First-principles data

trigonal Ga₂BP₃ (No. 156) | HSE | computed band gap: 1.58 eV
(010)-oriented orthorhombic NiCo₄ surface (No. 71), 3.5 Å thick film | HSE | computed band gap: 0.00 eV
tetragonal Pt₅Mg₂AsP (No. 99) | HSE | computed band gap: 0.00 eV
monoclinic Pt₂Ta₃ZrGe₄ (No. 8) | HSE | computed band gap: 0.00 eV
Heusler SnRu₂Mn | r²SCAN (remark: not the ground state) | computed band gap: 0.00 eV
PtN₂, slab cut parallel to the (001) plane, with a thickness of about 12 Å | TM | computed band gap: 0.00 eV
(100)-oriented tetragonal Ac₂MgO₄ surface (No. 139), 3.9 Å thick film | r2SCAN+D4 | computed band gap: 3.00 eV
(100)-oriented tetragonal InAg₈ surface (No. 139), 4.3 Å thick film | HSEsol | computed band gap: 0.00 eV
(100)-oriented monoclinic SnAuAs surface (No. 5), 6.7 Å thick film | r²SCAN | computed band gap: 0.00 eV
RbH2OF (Pnma), (010) surface, 6.2 Å film | HSE | computed band gap: 6.76 eV
(112̄0)-oriented trigonal InBaGe surface (No. 156), 9.1 Å thick film | mBEEF | computed band gap: 0.00 eV
LaYAu4 (P4/mmm), (101) surface, 10.4 Å film | HSE | computed band gap: 0.00 eV
monoclinic InLuTeSe (No. 8) | GGA-PBEsol | computed band gap: 0.51 eV
(001)-oriented monoclinic V₂Ti₃N₄ surface (No. 12), 12.4 Å thick film | HSE | computed band gap: 0.00 eV
tetragonal Ag₄Hf (No. 139) | HSE | computed band gap: 0.00 eV
fluorite-type PtAl2 (Fm-3m) | HSE | computed band gap: 0.00 eV; vs observed: band gap = 0 eV (a metal, no gap)